DFT results

Ba2AlNbO6 [Fm-3m] by SevenNet-l3i5 (machine-learned potential) => bulk elastic modulus 160 GPa
Cs$_2$KRhCl$_6$ [No. 225] by PET-OMat-S (machine-learned potential) => bulk elastic modulus 19 GPa
AlCoAg$_{14}$ [No. 65] by PET-OMat-S (machine-learned potential) => bulk elastic modulus 93 GPa
VNi$_2$Ga [No. 123] by MACE-MPA-0 (machine-learned potential) => bulk elastic modulus 166 GPa
Co$_5$RhPt$_2$ [No. 156] by MACE-MPA-0 (machine-learned potential) => bulk elastic modulus 219 GPa
ordered Ba$_{0.75}$Ca$_{0.25}$S [No. 123], on the lattice of Ba3CaSe4 by GGA-PBEsol => bulk elastic modulus 29 GPa
Mo$_4$InAlC$_2$ [No. 187] by PET-OMat-S (machine-learned potential) => bulk elastic modulus 177 GPa
TiCuSi [No. 194] by GGA-PBEsol => bulk elastic modulus 161 GPa
Lu$_2$AsTe [No. 194], on the lattice of Sc2AsTe by MACE-MPA-0 (machine-learned potential) => bulk elastic modulus 113 GPa
Ru8Si [I4/mmm] by r²SCAN => bulk elastic modulus 303 GPa
NaCuS [No. 63] by MACE-MPA-0 (machine-learned potential) => bulk elastic modulus 39 GPa
InAlPSb [No. 17] by r²SCAN => bulk elastic modulus 62 GPa
Fe$_3$Co [No. 71] by MEAM (force field) => bulk elastic modulus 196 GPa
Pt6GeSi2 [Cmmm] by PET-OMAD-S (machine-learned potential) => bulk elastic modulus 209 GPa
La4ZnAg5 [Amm2] by r²SCAN => bulk elastic modulus 51 GPa
Zr3Ti3CoSeS [P-6] by MACE-MPA-0 (machine-learned potential) => bulk elastic modulus 145 GPa
LuZnSn$_2$ [No. 129] by HSE => bulk elastic modulus 67 GPa
TaCu [No. 11] by HSE => bulk elastic modulus 171 GPa
AISe (AgInSe$_2$) [No. 38] by PET-OMat-S (machine-learned potential) => bulk elastic modulus 41 GPa; vs lab value: AgInSe2 (chalcopyrite, I-42d): bulk modulus = 42 GPa
CaPdSi [No. 14] by r²SCAN => bulk elastic modulus 68 GPa
NaYPo$_2$ [No. 166] by PET-MAD-S 1.6 (machine-learned potential) => bulk elastic modulus 28 GPa
Sn$_4$HgSe$_5$ [No. 139] by PET-OMat-S (machine-learned potential) => bulk elastic modulus 45 GPa
Ta3CaN [Cmcm] by GGA-PBEsol => bulk elastic modulus 127 GPa
Nb$_2$Ru [No. 164] by HSE => bulk elastic modulus 240 GPa
CsRbPdC2 [P3m1] by GGA-PBEsol => bulk elastic modulus 34 GPa
Ca$_4$Ir$_2$TiPtN$_4$ [No. 69] by PET-OMat-S (machine-learned potential) => bulk elastic modulus 110 GPa
GaVSe$_4$ [No. 30] by r²SCAN => bulk elastic modulus 73 GPa
PdNi$_2$ [No. 164] by EAM (force field) => bulk elastic modulus 144 GPa
Cu2ZnGeSTe3 [Aem2] by PET-MAD-S 1.6 (machine-learned potential) => bulk elastic modulus 56 GPa
Pd$_7$Ag [No. 225] by EAM (force field) => bulk elastic modulus 184 GPa
LaHfP$_2$ [No. 166] by r²SCAN => bulk elastic modulus 110 GPa
Bi$_3$InS$_2$Te$_4$ [No. 160] by PET-OMat-S+D3(BJ) (machine-learned potential) => bulk elastic modulus 42 GPa